First-principles data

bromellite (BeO), B–H defect pair (B$_{\mathrm{Be}}$–H$_{\mathrm{i}}$), charge -4, C1 symmetry, atom: the defect's B, with 1 H, 1 O and 5 Be as neighbours by r²SCAN (remark: the structure may be metastable in r2SCAN) => Einstein wavenumber ν̃_E in the stiffest direction with the remaining atoms held fixed 1032 1/cm, single-atom vibrational frequency along the axis of intermediate stiffness with all other atoms frozen 803 1/cm, Einstein wavenumber along the softest principal axis (all other atoms fixed) 781 1/cm
4-atom Bi nanocluster on a single-layer 1T-SnS$_{2}$ nanosheet, most favorable stacked or standing-up configuration by r²SCAN+rVV10 => shortest Bi-Bi distance in the cluster 2.97 Å, shortest distance to a surface S atom 3.72 Å, net Bader charge of the cluster 0.23 e, cluster net spin magnetic moment from Hirshfeld analysis 0.0 μ_B, binding energy of the cluster to the surface, relative to the free cluster in the same frozen geometry (positive if bound) 0.61 eV
one adsorbed nickel atom at a step with a triangular microfacet (B type) on the (111) surface of palladium by r²SCAN+rVV10 (remark: the slab's magnetism may be an artefact) => energy at the lower step edge relative to the terrace -0.802 eV
α-Al2O3 (space group R-3c), Cl on O's site next to Y on Al's site, charge +2, spin 1/2, about C1 symmetry, nucleus: Al with 5 O at 1.78 to 2.02 Å, 2.37 Å from the atom with the most spin by HSE (remark: the isotropic part lacks core polarization) => ²⁷Al isotropic hyperfine coupling constant -15.0 MHz, ²⁷Al dipolar hyperfine coupling b (A$_{∥}$ = a$_{iso}$ + 2b) 0.37 MHz
Si dangling-bond defect backed by Ge, O and Si, one each, near the interface of HfO$_{2}$/SiO$_{2}$ on Si$_{0.5}$Ge$_{0.5}$(001) strained to Si, 0.7 Å into the Si0.5Ge0.5 from interface 1, the upper (001) face of Si0.5Ge0.5 against SiO2, total charge 0, reaction: Si• + NH3 → Si-NH2 + H by HISS (remark: one path at one site in one model; the released atom ends up bonded, not free; not checked against measurements) => final-state energy relative to the isolated neutral dangling bond and gas-phase NH$_{3}$ -0.37 eV
the aqueous cleavage of the Si-N bond of SiF3-N(CH3)2 (a cluster model of SiCN) by H3PO4, 3 further explicit waters, etchant at 1 mol/L, associative path by ωB97M-V/SMD//B3LYP-D4 (remark: this method missed its lab check) => Gibbs free energy of the reactant complex relative to the separated reactants at 25 °C 29.3 kJ/mol, ΔG‡(TS1) relative to separated reactants (Si–O formation + 4 H transfers, 25 °C) 35.9 kJ/mol, ΔG(INT1, adduct) at 25 °C relative to separated reactants -52.1 kJ/mol, G(TS2) − ΣG(isolated reactants) for the Si–O bond-forming step at 25 °C -29.5 kJ/mol, ΔG(separated reactants → adduct Int2) at 25 °C -65.1 kJ/mol, ΔG(INT3, adduct) vs. separated reactants at 25 °C -59.8 kJ/mol
[Pt(C$_{2}$O$_{4}$)(OH)$_{2}$(H$_{2}$O)$_{2}$](aq), octahedral, singlet, ligand bound by 2 carboxyl O; ligand, in any protonation state: oxalate by B3LYP-D4/C-PCM with no outer waters => O–H distance for the bond involving the most positive hydrogen atom 0.978 Å, E$_{ZPE}$ 278.3 kJ/mol, co-ordination number of the platinum centre 6
cubic InP (space group F$\bar{4}$3m), C on P's site at the P core of the 30° Shockley partial, Burgers vector 1/6⟨112⟩, line along ⟨110⟩, glide plane (111), core structure: glide set, with its core atoms paired along the line, one defect per 16.7 Å of line by HSE06 on r²SCAN geometries (remark: not checked against measurements) => thermodynamically stable defect charge state at the core, midgap Fermi level -1 e, ground-state charge of the defect in bulk material away from the dislocation, E$_{F}$ at the middle of the band gap -1 e
MgO (space group Fm-3m), Sc on Mg's site, charge 0, spin 1/2, about D4h symmetry, nucleus: Sc with 6 O at 2.14 to 2.21 Å, part of the defect and with the most spin by HSE (remark: not checked against measurements) => ⁴⁵Sc quadrupolar coupling constant C$_{Q}$ -10.6 MHz, η$_{EFG}$ 0.00
tetragonal Al$_{3}$Hf (space group I4/mmm), free-standing 0.97 nm diameter [110] nanowire, D0₂₂ phase, 24 atoms per 1D unit cell, Al$_{18}$Hf$_{6}$ by r²SCAN => bond deficit of the ideal cut normalised to the bulk bond count (r$_{cut}$ = 3.33 Å) 28 %, fraction of undercoordinated atoms in the ideal bulk-cut structure 75 %
fluorinated β-Ga2O3(010), with 11.6 F per nm², ligand transfer F* + SiCl4 → Cl* + SiFCl3, which hands Cl to a top Ga atom (originally bonded to 3 F and 2 O), 1.37 nm² cell by rev-vdW-DF2//r²SCAN+rVV10 (remark: not checked against measurements; the surface is metastable, as it has a lower form) => energy of the deepest minimum found relative to the separated reactants -1.38 eV
aqueous-phase reaction of F⁻ with SiH$_{2}$(SiH$_{3}$)-SiH$_{3}$ (Si cluster model) that breaks the Si-Si bond, plus 4 explicit H2O, etchant conc. 1 M, proceeding associatively by PBE0-D3(BJ)/SMD//B3LYP-D4 (remark: this method missed its lab check; the change with temperature is unreliable) => per-bond log10 TST rate (rate in s⁻¹) for 1 M etchant at T = 80 °C -4.8